DFT results

Crystal & Symmetry & Case & Theory & Remark & Result \\
\hline
Nb-Ir-Rh compound Nb5Ir4Rh & P4/mmm, no. 123 & - & r2SCAN meta-GGA & - & DOS near EF (about ±0.4 eV) 0.783 states/eV per atom \\
ZrNbCN & P3m1, no. 156 & O_N, 25% O-doped & TPSS & - & DOS near EF (about ±0.4 eV) 0.313 states/eV per atom \\
Nb-Mo-Rh compound Nb14MoRh & P4/mmm, no. 123 & W_Nb (site 1 of 5), 1 of 28 replaced & r2SCAN meta-GGA & - & DOS near EF (about ±0.4 eV) 0.992 states/eV per atom \\
Co-Al compound CoAl5 & I4/mcm, no. 140 & Cu_Co, 1 of 4 replaced & DFT (PBEsol) & - & DOS near EF (about ±0.4 eV) 0.325 states/eV per atom \\
ZrTiN2 & P3m1 & - & DFT-LDA & - & DOS near EF (about ±0.4 eV) 0.348 states/eV per atom \\
Fe11Si5 (iron silicide) & Pm-3m, no. 221 & Sb_Si (site 2 of 3), 5% Sb-doped & DFT (PBEsol) & - & DOS near EF (about ±0.4 eV) 0.790 states/eV per atom; spin polarization near EF 35.12 %; M_tot per cell 50.02 μB; maximum local spin moment 2.619 μB \\
Ca5Mg & P-62m & neutral Mg interstitial, 36-atom cell & HSEsol & - & DOS near EF (about ±0.4 eV) 0.833 states/eV per atom \\
Ti-Ir-In compound Ti3Ir4In & P4/mmm, no. 123 & Hg_In, 1 of 4 replaced & r2SCAN meta-GGA & - & DOS near EF (about ±0.4 eV) 0.564 states/eV per atom \\
Mg-La-Sn compound MgLaSn & P31m, no. 157 & - & optB88-vdW & - & DOS near EF (about ±0.4 eV) 0.748 states/eV per atom \\
Zr-Au-Ga-Sn compound ZrAuGaSn & Pmmm, no. 47 & - & r2SCAN+D3(BJ) & - & DOS near EF (about ±0.4 eV) 0.409 states/eV per atom \\
HfTa2AlC4 (hafnium tantalum aluminum carbide) & P1, no. 1 & - & DFT (PBEsol) & - & DOS near EF (about ±0.4 eV) 0.186 states/eV per atom \\
Hf-Zr-Pt-Au compound HfZrPtAu & P4mm, no. 99 & - & DFT-LDA & - & DOS near EF (about ±0.4 eV) 0.677 states/eV per atom; mixing energy relative to HfZrAu2 and HfZrPt2 in the P4mm structure 3.903 meV per atom \\
Ge3Si & R-3, no. 148 & - & r2SCAN meta-GGA & - & DOS near EF (about ±0.4 eV) 0.168 states/eV per atom \\
FePt2Ni & C2/m & - & DFT-LDA & - & DOS near EF (about ±0.4 eV) 1.036 states/eV per atom; spin polarization near EF -51.45 %; maximum local spin moment 3.161 μB \\
Hf2TiSe4Te2 & - & sheet & DFT-LDA & doubtful & DOS near EF (about ±0.4 eV) 0.305 states/eV per atom \\
Hf-Pd-In compound HfPd6In & P4/mmm, no. 123 & neutral In_Pd (next to 4 In and 8 Pd), 32-atom host supercell & PBEsol+SOC & - & DOS near EF (about ±0.4 eV) 0.204 states/eV per atom \\
Pt3S4 & Pm-3n & - & r2SCAN meta-GGA & - & DOS near EF (about ±0.4 eV) 1.083 states/eV per atom \\
Sr-Cu-In compound SrCuIn3 & I4mm, no. 107 & - & vdW-DF-C09 & - & DOS near EF (about ±0.4 eV) 0.388 states/eV per atom \\
Fe4GaAl3 & Pmmm & - & BEEF-vdW & - & DOS near EF (about ±0.4 eV) 1.100 states/eV per atom; spin polarization near EF -58.65 %; maximum local spin moment 0.996 μB \\
In2Se (indium selenide) & P21/m, no. 11 & - & SOGGA & - & DOS near EF (about ±0.4 eV) 0.307 states/eV per atom \\
Ge4Si11C & Cm, no. 8 & neutral V_Si (site 2 of 11), 32-atom host supercell & DFT (PBEsol) & - & DOS near EF (about ±0.4 eV) 0.165 states/eV per atom \\
Nb4AlB (niobium aluminum boride) & P4/mcc, no. 124 & - & DFT (PBEsol) & - & DOS near EF (about ±0.4 eV) 0.575 states/eV per atom \\
Nb2W5C7 (niobium tungsten carbide) & P-6m2, no. 187 & B_C (site 2 of 4), 4.76% B-doped & r2SCAN meta-GGA & - & DOS near EF (about ±0.4 eV) 0.386 states/eV per atom \\
PtNi2Si3 (platinum nickel silicide) & R3m, no. 160 & Bi_Si (site 1 of 3), 1 of 12 replaced & r2SCAN+SOC & - & DOS near EF (about ±0.4 eV) 0.385 states/eV per atom \\